DFT results

r²SCAN molecular dynamics predicts that the recoil ejection of Mo from the surface of molybdenum (110) (clean starting surface, added hydrogen coverage 10.7 nm⁻²) (Mo pushed directly away from the surface along its normal, 10 Mo-Mo and 3 Mo-H bonds holding it, 1.06 Å beneath the uppermost atom, 0.84 nm² cell at 0 K) (remark: this method missed its lab check on differences between elements' cohesive energies; it probably has to squeeze past another atom) has an Eth for recoil ejection of 8.43 eV and a recoil-threshold to frozen-atom-removal energy ratio of 1.06.
r²SCAN molecular dynamics gives the recoil ejection of NH from the surface of AlN(101̄0) terminated by one NH₂ per surface Al atom and one H per surface N atom (whole NH group kicked along the outward surface normal, 3 N–Al bonds to the surface, group's N atom 2.61 Å below the topmost atom, 0.93 nm² cell, 0 K) (remark: not checked against measurements; the threshold for a recoil of one of its atoms alone could be quite different) an Eth for recoil ejection of 11.1 eV and a recoil-threshold to frozen-atom-removal energy ratio of 1.40.
r²SCAN molecular dynamics predicts that the recoil ejection of F from the surface of aluminum (111) (clean starting surface, added fluorine coverage 21.8 nm⁻²) (0.83 nm² slab at 0 K, outermost F launched along the outward normal, 2 bonds to substrate Al) (remark: this method missed its lab check on differences between elements' cohesive energies; the fragment may still share charge with the slab where its flight was stopped) has an Eth for recoil ejection of 9.60 eV and a recoil-threshold to frozen-atom-removal energy ratio of 1.21.
r²SCAN molecular dynamics predicts that the recoil ejection of Ga(NH2) from the surface of GaN(101̄0) terminated by one NH₂ per surface Ga atom and one H per surface N atom (whole Ga(NH₂) group kicked along the outward surface normal, 3 Ga–N bonds to the surface, group's Ga atom 2.47 Å below the topmost atom, 0.99 nm² cell, 0 K) (remark: not checked against measurements; may be off, as the trajectory didn't conserve energy well; the threshold for a recoil of one of its atoms alone could be quite different) has an Eth for recoil ejection of 12.3 eV and a recoil-threshold to frozen-atom-removal energy ratio of 1.66.
r²SCAN molecular dynamics gives the recoil ejection of HfF5 from the surface of fluorinated (1̄11) surface of monoclinic HfO₂ with 18.3 fluorine atoms per square nanometer (kick along the outward normal to the entire HfF₅ group with the ligands it shares with neighbours, 3 Hf–O and 7 F–Hf surface bonds, Hf 1.78 Å beneath the top atom, cell area 1.31 nm², 0 K) (remark: not checked against measurements; may be off, as the trajectory didn't conserve energy well; the threshold for a recoil of one of its atoms alone could be quite different) an Eth for ejection of Hf as HfF₄ of 11.2 eV.
r²SCAN molecular dynamics predicts that the recoil ejection of SiH from the surface of (0001)-oriented 4H-SiC surface bearing one H per top Si atom (whole SiH group kicked along the outward surface normal, 3 Si–C bonds to the surface, group's Si atom 1.49 Å below the topmost atom, 0.98 nm² cell, 0 K) (remark: not checked against measurements) has an Eth for recoil ejection of 12.9 eV and a recoil-threshold to frozen-atom-removal energy ratio of 1.25.
r²SCAN molecular dynamics predicts that the recoil ejection of H from the surface of Si₀.₅Ge₀.₅(100)-(2×1) with one H on each dimer atom, then O added at 19.6 per nm² (hydrogen at a depth of 0.63 Å from the slab's highest atom, attached through 1 H–O bond, recoiling perpendicularly outward, 0 K, 1.22 nm² cell) (remark: not checked against measurements) has an Eth for recoil ejection of 5.52 eV and a recoil-threshold to frozen-atom-removal energy ratio of 1.06.
r²SCAN molecular dynamics gives the recoil ejection of H from the surface of HF-modified Si(100) (3.4 HF nm⁻² added to the bare p(2×2) buckled-dimer surface) (hydrogen at a depth of 0.08 Å from the slab's highest atom, attached through 1 H–Si bond, recoiling perpendicularly outward, 0 K, 1.18 nm² cell) (remark: this method missed its lab check on differences between elements' cohesive energies) an Eth for recoil ejection of 3.60 eV and a recoil-threshold to frozen-atom-removal energy ratio of 1.03.